Simulation summary

ωB97M-V/SMD//B3LYP-D4 with no outer waters run on [Hf(C6H12NO3)(OH)(H2O)2] dissolved in water, capped octahedral, singlet, ligand bound by 3 alcohol O and 1 amine N; ligand, in any protonation state: triethanolamine finished: intrinsic atomic orbital (IAO) charge of the Hf atom = 1.63 e, intrinsic atomic orbital charge on the triethanolamine ligand = -1.38 e, average IAO charge per water ligand = 0.16 e, hydroxo ligand charge q(OH) from IAO population analysis = -0.56 e, IAO charge on the most positive H = 0.430 e